DFT results

At the GGA-PBEsol level, Mg14AgSb (P-6m2) (uniaxial strain ∥ [0001]: +1%) shows an average DOS within approximately ±0.4 eV of the Fermi level of 0.388 states/eV per atom, a total energy per atom referenced to zero strain of 0.437 meV per atom and a σ (uniaxial, tension positive) of 0.697 GPa. According to PBE+D3, AlB2P3 (P-3m1) has an average DOS within approximately ±0.4 eV of the Fermi level of 0.239 states/eV per atom.